r²SCAN+U shifted to the HSE06 gap run on Pb2Mn2CrO9 [P-1] finished: direct absorption onset at α = 1 μm⁻¹ = 2.84 eV, calculated absorption onset energy minus bandgap = 0.16 eV, direct absorption onset at α = 10 μm⁻¹ = 3.26 eV, α_direct at λ = 589 nm = 0.00 per μm, ideal solar conversion efficiency of a 0.5 micron thick PV cell without phonon-assisted absorption = 6.5 %
r²SCAN run on CaAl2O(BO3)2 [R-3c] finished: atomic volume = 13.1 A^3/atom
r²SCAN+rVV10 run on ThTe2I2 [C2/m] finished: Pugh's ratio B/G = 1.70, longitudinal acoustic velocity = 2.21 km/s, transverse wave speed c_T = 1.27 km/s, Debye sound velocity v_D = 1.41 km/s, Debye temperature θ_D = 123 K, minimum lattice thermal conductivity = 0.23 W/mK
r²SCAN run on La3Ni2Cu2Si4 [Immm] finished: imaginary part of the interband dielectric function at 0.5 eV = 56, imaginary part of the interband dielectric function at 0.75 eV = 35, imaginary part of the interband dielectric function at 1 eV = 29, imaginary part of the interband dielectric function at 1.25 eV = 20, imaginary part of the interband dielectric function at 1.5 eV = 15, imaginary part of the interband dielectric function at 2 eV = 12
r²SCAN+U run on Li3MnSiO4(CO3) [P21/m] finished: hole effective mass along c = 8.2 mₑ
r²SCAN run on Hf3Rh4Zn [P4/mmm] finished: free-carrier plasma frequency = 4.70 eV, RMS Fermi velocity = 4.77 ×10⁵ m/s, product of resistivity and mean free path = 11.2 ×10⁻¹⁶ Ω m², lowest Drude plasma frequency = 3.11 eV, plasma frequency along the direction where it is highest = 5.32 eV, figure of merit ρλ along the optimal transport axis = 9.05 ×10⁻¹⁶ Ω m²
r²SCAN run on Gd4B2N5 [C2/m] finished: E_f = -1.60 eV per atom
r²SCAN+U run on Am2TiO3 [Immm] finished: N(E_F) including spin-orbit coupling = 0.45 per eV per atom
r²SCAN run on PtNb4S8 [P6_3/mmc] finished: shear modulus = 47.0 GPa, Young modulus = 120 GPa, Poisson's ratio ν = 0.28, density = 5.77 g/cm^3, bulk modulus B = 90.1 GPa, elastic anisotropy index Aᵁ = 1.2
r²SCAN run on PrAuSn [P63/mmc] finished: resistivity–mean free path product along the worst axis = 86.1 ×10⁻¹⁶ Ω m²
r²SCAN run on La2PtZn5 [Cmcm] finished: E_f = -0.57 eV per atom
HSE run on Sr3Ga3TaSi2O14 [P321] finished: calculated minimum direct energy gap = 5.90 eV, calculated band gap in the presence of spin-orbit coupling = 5.81 eV, calculated direct band gap with SOC = 5.89 eV